| Compound | Space group | Functional | Result |
|---|---|---|---|
| Tl₂DyBiSe₄ | P2/m | r2SCAN+rVV10 | minimum dysprosium–selenium bond distance d_min 2.87 Å; minimum bismuth–selenium bond distance d_min 2.94 Å; minimum thallium–selenium bond distance d_min 3.24 Å |
| Y2In3PuTe6 | C2/m | r2SCAN+rVV10 | average electron effective mass 11.00 m_0 |
| Pt₂Cu₃Au₃ | Immm | r²SCAN | real permittivity ε′ at 633 nm -11; imaginary part of the dielectric function at 633 nm 17 |
| La₃AmZr₄O₁₄ | R3̄m | r²SCAN | Vzz(La) -14.5 ×10²¹ V/m²; EFG asymmetry parameter η at the La site 0.02; size of the La NMR quadrupolar coupling CQ 72.0 MHz; La NQR frequency ν_NQR (highest line) 15.4 MHz |
| SrLaPt₂Ge₄ | Amm2 | r²SCAN | volume per atom 21.4 Å³ per atom |
| VPd₈Pt₂ | C2/m | r²SCAN | saturation magnetisation μ_0M_s 0.012 T; spin polarization ratio at the Fermi level 34 % |
| YRhZn | Pnma | r²SCAN | real permittivity ε′ at 633 nm -2.1; imaginary part of the dielectric function at 633 nm 24 |
| NbCo₄Al₅ | P4/mmm | r²SCAN | mean Nb Bader volume 18.0 Å3; mean Co Bader volume 18.4 Å3; mean Al Bader volume 6.5 Å3 |
| CaAuAl | Pnma | r²SCAN | absorptive part of the interband relative permittivity at 0.5 eV 49; absorptive part of the interband relative permittivity at 0.75 eV 56; absorptive part of the interband relative permittivity at 1 eV 42; absorptive part of the interband relative permittivity at 1.25 eV 31; absorptive part of the interband relative permittivity at 1.5 eV 24; absorptive part of the interband relative permittivity at 2 eV 12 |
| TiGeMoO₆ | P3̄1c | r2SCAN+U | me* in the ab plane 4.6 m_0; me* along c 2.2 m_0 |
| CaLa₃ | R3̄m | r²SCAN | heat of formation 0.03 eV per atom |
| Ti₃NbSn₂N₂ | P3m1 | r²SCAN | real permittivity ε′ at 633 nm -2.7; imaginary part of the dielectric function at 633 nm 17 |